Calculated properties

[r²SCAN] a Si vacancy with added H near the interface of Si3N4 on Si(001), 3.8 Å into the Si from interface 1 (remark: one site in one model; the defect moves or rebonds away from this site; includes a wider rearrangement of the stack; its rebonding leaves an atom further out short of a bond; a broken-symmetry spin state; not checked against measurements): hydrogen binding energy (positive when bound, relative to the free atom) for a charge-conserving reaction at q = -1 = 2.40 eV
[r²SCAN] oxygen vacancy with incorporated hydrogen near the interface between amorphous HfO2 and the amorphous Al2O3 beneath it, in the amorphous Al2O3, 0.9 Å away from interface 1 (remark: one site in one model; a lower structure may be missing; not checked against measurements): H binding energy with E_F at midgap of a-HfO2 (free-atom reference, positive = bound) = 3.10 eV
[r²SCAN] N_O + H near the interface of amorphous Al2O3 on amorphous InGaZnO4, in the amorphous InGaZnO4, 6.5 Å away from interface 1 (remark: one site in one model; the passivant doesn't stay bonded at the defect; not checked against measurements): hydrogen binding energy (positive when bound, relative to the free atom) for a charge-conserving reaction at q = 0 = 4.21 eV, binding energy of H relative to a free H atom (positive if bound), Fermi level at the CBM of amorphous InGaZnO4 = 3.37 eV
[HISS] V_O–H complex near the a-SiO2/β-Ga2O3(-201) interface, at a depth of 1.0 Å inside the β-Ga2O3, measured from interface 1 (remark: one site in one model; a nearby site is lower; a lower state of another sort isn't counted; the passivant doesn't stay bonded at the defect; includes a wider rearrangement of the stack; its depth differs with its charge; not checked against measurements): binding energy (positive if bound) relative to a free H atom (Fermi level at the VBM of β-Ga2O3) = 7.38 eV, binding energy (positive if bound) relative to a free H atom (Fermi level at mid-gap of β-Ga2O3) = 4.71 eV
[HISS] nitrogen vacancy with an added hydrogen atom near the interface of SiO2 deposited on the polar faces of GaN, d = 3.9 Å into GaN, interface 1: Ga-polar GaN(0001)/SiO2 (remark: one site in one model; not checked against measurements): hydrogen binding energy (positive when bound, relative to the free atom) for a charge-conserving reaction at q = +1 = 1.47 eV, hydrogen binding energy (positive when bound, relative to the free atom) for a charge-conserving reaction at q = 0 = 2.54 eV, H binding energy E_b (free-atom reference, positive if bound, E_F at the GaN CBM) = 1.89 eV
[HSE] Cu_In + H near the interface of amorphous HfO2 on amorphous In2O3, in the amorphous In2O3, 3.2 Å away from interface 1 (remark: one site in one model; includes a wider rearrangement of the stack; its depth differs with its charge; not checked against measurements): hydrogen binding energy (positive when bound, relative to the free atom) for a charge-conserving reaction at q = +3 = 4.92 eV, hydrogen binding energy (positive when bound, relative to the free atom) for a charge-conserving reaction at q = +2 = 4.28 eV, hydrogen binding energy (positive when bound, relative to the free atom) for a charge-conserving reaction at q = +1 = 4.55 eV, hydrogen binding energy (positive when bound, relative to the free atom) for a charge-conserving reaction at q = 0 = 4.83 eV, H binding energy with E_F at midgap of a-In2O3 (free-atom reference, positive = bound) = 4.80 eV, binding energy of H relative to a free H atom (positive if bound), Fermi level at the CBM of amorphous In2O3 = 4.21 eV
[HISS] near-interface H-decorated B_C defect in the polar-face SiO2/4H-SiC stack, depth 6.4 Å in the 4H-SiC, SiO2 on Si-face (0001), interface 1 (remark: one site in one model; the passivant doesn't stay bonded at the defect; not checked against measurements): H removal energy referenced to the free atom at E_F = E_v + E_g of 4H-SiC (positive if bound) = 0.92 eV
[HSE] an N vacancy with added H near the interface of Al2O3 on GaN(0001), 1.5 Å into the GaN from interface 1, the Ga face, (0001), of GaN against Al2O3 (remark: one site in one model; includes a wider rearrangement of the stack; its depth differs with its charge; not checked against measurements): hydrogen binding energy (positive when bound, relative to the free atom) for a charge-conserving reaction at q = 0 = 2.53 eV, hydrogen binding energy (positive when bound, relative to the free atom) for a charge-conserving reaction at q = -1 = 1.76 eV, hydrogen binding energy (positive when bound, relative to the free atom) for a charge-conserving reaction at q = -2 = 2.45 eV
[HISS] N on O's site with added H near the interface of amorphous Al2O3 on amorphous InGaZn4O7, 0.3 Å into the amorphous Al2O3 from interface 1 (remark: one site in one model; not checked against measurements): hydrogen binding energy (positive when bound, relative to the free atom) for a charge-conserving reaction at q = +1 = 4.35 eV, hydrogen binding energy (positive when bound, relative to the free atom) for a charge-conserving reaction at q = -1 = -0.01 eV, binding energy of H relative to a free H atom (positive if bound), Fermi level at the CBM of amorphous InGaZn4O7 = 2.95 eV
[HSE06+D3(BJ)] O dangling bond (backed by one Al) with added H near the interface of amorphous Al2O3 on monolayer MoS2, in the amorphous Al2O3, 0.3 Å away from interface 2 (remark: one site in one model; a nearby site is lower; a lower state of another sort isn't counted; includes a wider rearrangement of the stack; a lower structure may be missing; not checked against measurements): binding energy (positive if bound) relative to a free H atom, Fermi level at the CBM of monolayer MoS2 = 4.19 eV
[r²SCAN] H-decorated B_Si near the interface of SiO2 on Si(001), interface model 2, at a depth of 2.8 Å in the Si from interface 1 (remark: one site in one model; includes a wider rearrangement of the stack; not checked against measurements): hydrogen binding energy (positive when bound, relative to the free atom) for a charge-conserving reaction at q = -1 = 1.68 eV, binding energy relative to an isolated H atom with the Fermi level at the Si valence band maximum (positive = bound) = 2.38 eV, dissociation energy to release a free H atom with the Fermi level at midgap of Si (positive if bound) = 2.00 eV, E_bind (isolated H atom reference, E_F = E_CBM(Si), > 0 if bound) = 1.68 eV
[r²SCAN] C_O + H near the interface of amorphous HfO2 on amorphous InGaZnO4, in the amorphous InGaZnO4, 6.7 Å away from interface 1 (remark: one site in one model; includes a wider rearrangement of the stack; an unsure charge correction; the passivant doesn't stay bonded at the defect; a nearby site is lower; a lower state of another sort isn't counted; not checked against measurements): E_b(H) at E_F = E_V of a-InGaZnO4 (vs. free H atom, E_b > 0 means bound) = 3.52 eV, H binding energy with E_F at midgap of a-InGaZnO4 (free-atom reference, positive = bound) = 2.76 eV, binding energy of H relative to a free H atom (positive if bound), Fermi level at the CBM of amorphous InGaZnO4 = 2.01 eV